Calculated properties

crystal, system, functional, remark, result
ZnSnO₃ (amorphous), "reaction Sn-O + HF → Sn-F + H-O of one molecule with one Sn-O bond, at one 2.05 Å bond picked for a low transition state, with the attacked Sn bonded to 6 O, and the leaving O to 3 Sn at angles of 109° and 144° to the bond", PBE0-D3(BJ) on r²SCAN+rVV10 geometries, a learned potential made the glass; the attacked bond doesn't fully break, theoretical gap of the cell at Γ (at the transition state) 3.13 eV; theoretical gap of the cell at Γ (in the product) 3.12 eV
amorphous La2O3, "reaction La-O + H2 → La-H + H-O of one molecule with one La-O bond, at one 2.44 Å bond picked for a low transition state, with the attacked La bonded to 6 O, and the leaving O to 4 La at angles of 90°, 119° and 137° to the bond", PBE0-D3(BJ) on r²SCAN+rVV10 geometries, a learned potential made the glass; the attacked bond doesn't fully break, theoretical gap of the cell at Γ (at the transition state) 5.50 eV; theoretical gap of the cell at Γ (in the product) 5.46 eV
amorphous SiOₓ with x = 1.5 (modelled as Si44O66), "reaction Si-O + HCl → Si-Cl + H-O of one molecule with one Si-O bond, at one 1.63 Å bond picked as typical, with the attacked Si bonded to 3 O and 1 Si, and the leaving O to 2 Si at an angle of 146° to the bond", r²SCAN+rVV10, the glass is a bond-switching model, "theoretical gap of the cell at Γ (before the molecule comes) 3.04 eV; theoretical gap of the cell at Γ (with the molecule beside it, before it reacts) 3.00 eV"
non-crystalline SiC hydrogenated to 42 at.% H (cell formula Si₄₀C₄₄H₆₀), "reaction Si-C + HCl → Si-Cl + H-C of one molecule with one Si-C bond, at one 1.89 Å bond picked for a low product, with the attacked Si bonded to 4 C, and the leaving C to 1 H and 3 Si at angles of 84°, 113° and 116° to the bond", r²SCAN+rVV10, the glass is a bond-switching model, "theoretical gap of the cell at Γ (before the molecule comes) 3.16 eV; theoretical gap of the cell at Γ (with the molecule beside it, before it reacts) 3.14 eV; theoretical gap of the cell at Γ (at the transition state) 3.10 eV; theoretical gap of the cell at Γ (in the product) 3.21 eV"